With optB86b-vdW on r2SCAN geometries, we obtain for Mn migration by the vacancy mechanism in Mo2C in Pbcn (on Mo's site, paired with a vacancy of Mo, axes a < c < b) a magnetic moment of Mn in the lowest-energy state of 2.25 μB.